Calculated properties

Within r²SCAN+rVV10, Ba₃Bi₂O (#63) is found to have a R at λ = 450 nm of 29 %, a R at λ = 550 nm of 25 %, a R at λ = 633 nm of 30 % and a R at λ = 650 nm of 31 %.

Hf2Co3Si (P63/mmc) was studied in r2SCAN, where its density of states at the Fermi energy equals 0.73 per eV per atom.